Task: estimate the r2SCAN result for monoclinic K2Cu3PdF12 [C2, monoclinic].
Answer: effective electron mass along a* 5.7 mₑ, effective mass of electrons along the crystallographic b axis 9.0 mₑ and electron effective mass along [001] 18 mₑ

Task: estimate the r2SCAN+rVV10 result for Rb2PbCd2Se4 [C2/m].
Answer: effective mass of electrons along the crystallographic b axis 0.26 mₑ, conduction-band effective mass at 21° from the c axis 0.54 mₑ and electron effective mass along a direction 11° from [101] 0.96 mₑ

Task: estimate the r2SCAN result for monoclinic UTiO5 [C2/c, monoclinic].
Answer: electron effective mass along [001] 7.1 mₑ and effective mass of electrons along the crystallographic b axis 7.2 mₑ

Q: What does r2SCAN give for Ba4(HF2)(PF6)3F4 [P-1]?
A: The electron effective mass along a direction 9° from [1−11] is 0.57 mₑ, the electron effective mass along a direction 13° from [110] is 0.67 mₑ and the effective electron mass at 29° to the a* axis is 0.70 mₑ.

Task: estimate the r2SCAN result for monoclinic Ba2Hf3O8 [C2/m, monoclinic].
Answer: effective mass of electrons along the crystallographic b axis 0.47 mₑ, conduction-band effective mass at 11° from the a axis 1.1 mₑ and electron effective mass m_e* at 11° from the (001) normal 2.4 mₑ

Q: What does r2SCAN give for monoclinic Hf2ON2 [C2/m, monoclinic]?
A: The effective mass of electrons along the crystallographic b axis is 0.33 mₑ, the electron effective mass along a direction 8° from [10−1] is 0.63 mₑ and the electron effective mass along a direction 19° from [101] is 1.7 mₑ.

Q: What does r2SCAN+rVV10 give for tetragonal Li2AgAuI4 [I-42m, tetragonal]?
A: The in-plane (ab) electron effective mass is 0.27 mₑ and the electron effective mass along [001] is 0.31 mₑ.

Task: estimate the r2SCAN+rVV10 result for triclinic C14H14N2O [P-1, triclinic].
Answer: electron mass parallel to the a-axis 3.3 mₑ and effective mass of electrons (13° from the normal to the a–c plane) 10 mₑ

Q: What does r2SCAN+U give for tetragonal K2RaU2O7 [I4/mmm, tetragonal]?
A: The in-plane (ab) electron effective mass is 2.6 mₑ.

Task: estimate the r2SCAN+rVV10 result for monoclinic C14H20N2O3 [C2, monoclinic].
Answer: effective mass of electrons along the crystallographic b axis 2.6 mₑ

Task: estimate the r2SCAN+rVV10 result for Cs3Na3PbBr8 [R-3m].
Answer: in-plane (ab) electron effective mass 0.59 mₑ and electron effective mass along [001] 2.5 mₑ

Task: estimate the r2SCAN+U result for triclinic Ca2TiMoO6 [P-1, triclinic].
Answer: electron effective mass along [001] 1.5 mₑ, electron effective mass along a direction 5° from [1−10] 4.5 mₑ and electron effective mass along a direction 7° from [110] 5.3 mₑ